DFT results

Q: What does DFT-HSE06 give for a Cl dopant on an O site (next to 3 V) in CaV2O5 (calcium vanadium oxide) (P21/m) (on 1 of 20 sublattice sites)?
A: The calculated largest eigenvalue gap in the neighborhood of the Fermi level is 1.609 eV, the calculated HOMO-LUMO energy gap ΔEHL is 1.609 eV, the net μ_spin per cell is 1 μB and the max. atomic spin moment ms is 1.448 μB.

Task: estimate the HSEsol result for a Zn dopant on a Si site (next to 6 Ca and 3 Sr) in SrCaSi (strontium calcium silicide) (P31m) (on 1 of 9 sublattice sites) (remark: doubtful).
Answer: calculated largest eigenvalue gap in the neighborhood of the Fermi level 0.319 eV and calculated HOMO-LUMO energy gap ΔEHL 0.319 eV